Simulation summary

## O vacancy close to the GaN(0001)/Al2O3 interface, a-Al2O3/GaN(0001) Ga-face, interface 1, 3.1 Å into the a-Al2O3, site bonded to 3 Al
HSE06 hybrid DFT results
remark: one site in one model; a metastable level; this method missed its lab check
vertical level above valence band of GaN (charge +1 to 0): 3.55 eV
relaxation energy after the vertical transition (charge +1 to 0): 1.08 eV
vertical level above valence band of GaN (charge 0 to +1): 1.07 eV
relaxation energy after the vertical transition (charge 0 to +1): 1.39 eV
mass-weighted displacement ΔQ between the charge states (+1/0): 2.7 amu^½ Å